First-principles data

[rev-vdW-DF2 with spin-orbit coupling] a 5-layer stack of MoS2 in AbA CaC BcB CbC BaB stacking, sites lettered from the bottom, anions in capitals (remark: not checked against measurements): average electrostatic potential at the atoms of layer 2 relative to those of layer 1 (layers numbered from the bottom) = 71.2 mV, average electrostatic potential at the atoms of layer 3 relative to those of layer 2 (layers numbered from the bottom) = 61.6 mV, average electrostatic potential at the atoms of layer 4 relative to those of layer 3 (layers numbered from the bottom) = -0.1 mV, average electrostatic potential at the atoms of layer 5 relative to those of layer 4 (layers numbered from the bottom) = -69.7 mV
[rev-vdW-DF2 with spin-orbit coupling] a 4-layer stack of WS2 in AbA BcB CbC BaB stacking, sites lettered from the bottom, anions in capitals (remark: not checked against measurements): average electrostatic potential at the atoms of layer 2 relative to those of layer 1 (layers numbered from the bottom) = -51.8 mV, average electrostatic potential at the atoms of layer 3 relative to those of layer 2 (layers numbered from the bottom) = -0.7 mV, average electrostatic potential at the atoms of layer 4 relative to those of layer 3 (layers numbered from the bottom) = -67.7 mV
[LDA] 3-layer stack of BN in Ab Ca Ac stacking, stacking listed bottom to top, anions in uppercase (remark: not checked against measurements): average electrostatic potential at the atoms of layer 2 relative to those of layer 1 (layers numbered from the bottom) = -129.2 mV, average electrostatic potential at the atoms of layer 3 relative to those of layer 2 (layers numbered from the bottom) = -19.8 mV
[LDA] 4-monolayer-thick WSe2 film stacked AbA/BcB/AbA/BcB from bottom to top, stacking listed bottom to top, anions in uppercase (remark: not checked against measurements): average electrostatic potential at the atoms of layer 2 relative to those of layer 1 (layers numbered from the bottom) = -49.3 mV, average electrostatic potential at the atoms of layer 3 relative to those of layer 2 (layers numbered from the bottom) = 60.7 mV, average electrostatic potential at the atoms of layer 4 relative to those of layer 3 (layers numbered from the bottom) = -76.0 mV
[r2SCAN+rVV10] a 4-layer stack of MoSe2 in AbA BcB CaC BcB stacking, sites lettered from the bottom, anions in capitals (remark: not checked against measurements): average electrostatic potential at the atoms of layer 2 relative to those of layer 1 (layers numbered from the bottom) = -40.6 mV, electron transfer into layer 2 from the underlying layer 1 = 1.41 ×10¹² cm⁻², average electrostatic potential at the atoms of layer 3 relative to those of layer 2 (layers numbered from the bottom) = -47.6 mV, electron transfer into layer 3 from the underlying layer 2 = 1.52 ×10¹² cm⁻², average electrostatic potential at the atoms of layer 4 relative to those of layer 3 (layers numbered from the bottom) = 38.4 mV, electron transfer into layer 4 from the underlying layer 3 = -1.41 ×10¹² cm⁻²
[LDA] 4-layer stack of InSe in AbbA BccB CbbC BccB stacking, stacking listed bottom to top, anions in uppercase (remark: not checked against measurements): average electrostatic potential at the atoms of layer 2 relative to those of layer 1 (layers numbered from the bottom) = 2.3 mV, average electrostatic potential at the atoms of layer 3 relative to those of layer 2 (layers numbered from the bottom) = 1.0 mV, average electrostatic potential at the atoms of layer 4 relative to those of layer 3 (layers numbered from the bottom) = -18.1 mV